DFT results

| crystal | symmetry | case | method | remark | result |
|---|---|---|---|---|---|
| monoclinic zirconia | No. 14 | Se$_{O}$ defect, O site type: 4 × Zr at mean 2.21 Å, spin polarization 1 μB at q = +5 and 0 μB at q = +4 | r²SCAN | it has rearranged away from the named sites; one charge is never the lowest (negative U); an unsure charge correction; one charge would lose its carrier to a band; such values missed their lab check | ħΩ (charge +5, +5/+4 configuration coordinate) 30 meV; E(q = +4, R$_{eq}$ of q = +5) − E(q = +4, R$_{eq}$ of q = +4) 0.77 eV; Huang–Rhys factor for lattice relaxation after the charge-state change +5 → +4, evaluated in charge state +4 18; ħΩ (charge +4, +5/+4 configuration coordinate) 34 meV; full width at half maximum of the emission band at 0 K for electron capture at charge +5 0.49 eV |
| zincblende cadmium telluride | - | Te$_{i}$ defect, net magnetization 0 μB (q = +2), 1 μB (q = +1) | HISS | the same atoms are lower as another defect; one vibration describes it poorly; such values missed their lab check | ħΩ (charge +2, +2/+1 configuration coordinate) 12 meV; Huang–Rhys factor for lattice relaxation after the charge-state change +2 → +1, evaluated in charge state +1 110; ħΩ (charge +1, +2/+1 configuration coordinate) 13 meV |
| IGZO | No. 10 | F$_{i}$–Sn$_{Ga}$ pair, cation-ordered structure, total magnetic moment 1 μB for q = +1 and 0 μB for q = 0 | DD-r2SCAN | one vibration describes it poorly; such values missed their lab check | ħΩ (charge +1, +1/0 configuration coordinate) 21 meV; Huang–Rhys factor for lattice relaxation after the charge-state change +1 → 0, evaluated in charge state 0 66; ħΩ (charge 0, +1/0 configuration coordinate) 27 meV; full width at half maximum of the emission band at 0 K for electron capture at charge +1 0.55 eV |
| baddeleyite-type hafnium oxide | - | H$_{i}$–In$_{Hf}$ pair, net magnetization 1 μB (q = +1), 0 μB (q = 0) | DD-r2SCAN | such values missed their lab check | ħΩ (charge +1, +1/0 configuration coordinate) 28 meV; E(q = 0, R$_{eq}$ of q = +1) − E(q = 0, R$_{eq}$ of q = 0) 1.56 eV; Huang–Rhys factor for lattice relaxation after the charge-state change +1 → 0, evaluated in charge state 0 44; ħΩ (charge 0, +1/0 configuration coordinate) 31 meV; full width at half maximum of the emission band at 0 K for electron capture at charge +1 0.61 eV |
| beta-silicon nitride | - | H$_{i}$–V$_{N}$ pair, at the N site with 3 Si neighbors (average distance 1.73 Å), spin moment 1 μB in the +1 charge state and 0 μB in the 0 charge state, with the +1 charge state in a metastable structure | r²SCAN | one charge is never the lowest (negative U); such values missed their lab check | ħΩ (charge +1, +1/0 configuration coordinate) 33 meV; E(q = 0, R$_{eq}$ of q = +1) − E(q = 0, R$_{eq}$ of q = 0) 1.64 eV; Huang–Rhys factor for lattice relaxation after the charge-state change +1 → 0, evaluated in charge state 0 33; ħΩ (charge 0, +1/0 configuration coordinate) 46 meV; full width at half maximum of the emission band at 0 K for electron capture at charge +1 0.66 eV |
| hexagonal La2O3 | P-3m1 | Co on La's site, net spin 6 μB at charge +2 and 5 μB at charge +1 | HSE06 | the same atoms are lower as another defect; the spin is unsure; such values missed their lab check | ħΩ (charge +2, +2/+1 configuration coordinate) 21 meV; E(q = +1, R$_{eq}$ of q = +2) − E(q = +1, R$_{eq}$ of q = +1) 1.16 eV; Huang–Rhys factor for lattice relaxation after the charge-state change +2 → +1, evaluated in charge state +1 40; ħΩ (charge +1, +2/+1 configuration coordinate) 24 meV; full width at half maximum of the emission band at 0 K for electron capture at charge +2 0.46 eV |